Computed values

When the neutral v_Bi defect in cubic BiCu3O4 (Pm-3n) (supercell of 32 atoms) is calculated with GAM, the density of states within about 0.4 eV of the Fermi energy is 0.572 states/eV per atom.

When the neutral P_i defect in trigonal BaP2Pt2Y (P-3m1) (supercell of 24 atoms) is calculated with mBEEF, the density of states within about 0.4 eV of the Fermi energy is 0.345 states/eV per atom.

We ran HSE12s on the Ir_Ru defect in tetragonal MoNb6Ru (I4/mmm) (1-in-4 replacement) and found that its density of states within about 0.4 eV of the Fermi energy is 0.573 states/eV per atom.

Experiment gives FeGe2 (I4/mcm) an ordered moment of 1 μB (for Fe, 4.2 K, approximate). When tetragonal FeGe2 (I4/mcm) is calculated with hybrid DFT (HSE06), the density of states within about 0.4 eV of the Fermi energy is 0.259 states/eV per atom, the spin polarization ratio near the Fermi energy is 22.79 % and the largest single-site spin moment (m_max) is 2.687 μ_B.

When the Co_Fe defect in tetragonal FeO4Ti (I-4m2) (1-in-5 replacement) is calculated with r2SCAN+rVV10, the density of states within about 0.4 eV of the Fermi energy is 0.149 states/eV per atom, the spin polarization ratio near the Fermi energy is 62.97 %, the net spin magnetic moment per cell is 15 μ_B and the largest single-site spin moment (m_max) is 3.194 μ_B.

We ran DFT-LDA on orthorhombic ordered Ba0.5Sr0.5PtPb3 (Amm2) and found that its density of states within about 0.4 eV of the Fermi energy is 0.405 states/eV per atom.

We ran hybrid DFT (HSE06) on cubic GaMgPd2 (Fm-3m) and found that its density of states within about 0.4 eV of the Fermi energy is 0.298 states/eV per atom.

When the neutral v_Co defect in tetragonal CoPRh (P4/nmm) (supercell of 24 atoms) is calculated with SOGGA, the density of states within about 0.4 eV of the Fermi energy is 0.840 states/eV per atom.

When Ti2Ir6B (Fm-3m) is calculated with hybrid DFT (HSE06), the density of states within about 0.4 eV of the Fermi energy is 0.280 states/eV per atom.

When the neutral Zr_Nb defect (site 1 of 2) in rhombohedral C4Nb3Zr (R-3m) (supercell of 32 atoms) is calculated with DFT (r2SCAN), the density of states within about 0.4 eV of the Fermi energy is 0.309 states/eV per atom.

When the Cu_Zn defect in trigonal Ga2Pt2Zn (P-3m1) (1-in-6 replacement) is calculated with r2SCAN+SOC, the density of states within about 0.4 eV of the Fermi energy is 0.316 states/eV per atom.

When the P_Te defect in hexagonal OsSc6Te2 (P-62m) (1-in-6 replacement) is calculated with DFT (PBEsol), the density of states within about 0.4 eV of the Fermi energy is 0.913 states/eV per atom.

When MoAs2 (P21) is calculated with DFT (r2SCAN), the density of states within about 0.4 eV of the Fermi energy is 0.226 states/eV per atom.

When the Al_Ge defect (6-fold site) in trigonal Ge7V10 (P-31m) (7.14% Al-doped) is calculated with DFT-LDA, the density of states within about 0.4 eV of the Fermi energy is 0.823 states/eV per atom.

When hexagonal In3Mg3Pd2Ru (P-62m) is calculated with SOGGA, the density of states within about 0.4 eV of the Fermi energy is 0.456 states/eV per atom.

We ran DFT (r2SCAN) on the neutral Pd_i defect in trigonal HfPd2PtTe8 (P3m1) (supercell of 36 atoms) and found that its density of states within about 0.4 eV of the Fermi energy is 0.404 states/eV per atom.

When the Cl_F defect in tetragonal AgCaF4 (I4/mcm) (1-in-16 replacement) is calculated with DFT (r2SCAN) (remark: doubtful: the average over energy may be far from the value at the Fermi level itself, and can even change the other way), the density of states within about 0.4 eV of the Fermi energy is 0.441 states/eV per atom.

We ran DFT (PBEsol) on the Ca_Y defect in C14 Os2Y (P63/mmc) (25% Ca-doped) and found that its density of states within about 0.4 eV of the Fermi energy is 0.940 states/eV per atom.

We ran DFT (PBEsol) on the Y_Ba defect (14-fold site) in hexagonal Ba5Ga5Sn (P-6m2) (1-in-15 replacement) and found that its density of states within about 0.4 eV of the Fermi energy is 0.443 states/eV per atom.

We ran DFT (r2SCAN) on monoclinic GeNiSiZr2 (C2/m) and found that its density of states within about 0.4 eV of the Fermi energy is 0.509 states/eV per atom.

When the Au_Ir defect (site 4 of 4) in monoclinic BaIrO3 (C2/m) (1-in-6 replacement) is calculated with DFT-LDA, the density of states within about 0.4 eV of the Fermi energy is 0.512 states/eV per atom.

We ran hybrid DFT (HSE06) on zircon-type O4VYb (remark: doubtful: the run may have ended in a false, metastable or unconverged electronic or spin state) and found that its density of states within about 0.4 eV of the Fermi energy is 0.433 states/eV per atom and its spin polarization ratio near the Fermi energy is -100 %.

We ran hybrid DFT (HSE06) on a neutral Ta-on-Al antisite (next to 6 Al and 6 Ta) in ZrTa3Al2C2 (P3m1) (32-atom cell) (remark: doubtful: the average over energy may be far from the value at the Fermi level itself, and can even change the other way) and found that its density of states within about 0.4 eV of the Fermi energy is 0.269 states/eV per atom.

We ran hybrid DFT (HSE06) on the Ta_Mo defect in gamma-CMo (1-in-18 replacement) and found that its density of states within about 0.4 eV of the Fermi energy is 0.185 states/eV per atom.

When the Sb_In defect (site 3 of 3) in hexagonal In2Pt3 (P63/mmc) (1-in-16 replacement) is calculated with DFT (PBEsol), the density of states within about 0.4 eV of the Fermi energy is 0.246 states/eV per atom.

When hexagonal C2N5Nb2W5 (P-6m2) is calculated with DFT (r2SCAN), the density of states within about 0.4 eV of the Fermi energy is 0.335 states/eV per atom.

When the S_Se defect in monoclinic CuSc2Se (P21/m) (1-in-8 replacement) is calculated with DFT (PBEsol) (remark: doubtful: it relaxed to a cell whose proportions differ from the given one's by over 8%), the density of states within about 0.4 eV of the Fermi energy is 0.682 states/eV per atom.

We ran DFT (PBEsol) on the W_Ta defect (site 2 of 4) in monoclinic CN2NbTa2 (Cm) (1-in-12 replacement) and found that its density of states within about 0.4 eV of the Fermi energy is 0.377 states/eV per atom.

When orthorhombic B4W3 (Immm) is calculated with BEEF-vdW, the density of states within about 0.4 eV of the Fermi energy is 0.361 states/eV per atom.

When the Zr_Ca defect in tetragonal CaLa2Mg (P4/mmm) (1-in-8 replacement) is calculated with rMS-RPBEl, the density of states within about 0.4 eV of the Fermi energy is 1.226 states/eV per atom.

We ran BEEF-vdW on rhombohedral Co2Ga2V3 (R-3m) and found that its density of states within about 0.4 eV of the Fermi energy is 0.920 states/eV per atom, its spin polarization ratio near the Fermi energy is 21.82 % and its largest single-site spin moment (m_max) is 0.777 μ_B.

When monoclinic LaMoO4 (C2/c) is calculated with DFT (r2SCAN), the density of states within about 0.4 eV of the Fermi energy is 0.206 states/eV per atom, the spin polarization ratio near the Fermi energy is 97.06 % and the largest single-site spin moment (m_max) is 0.542 μ_B.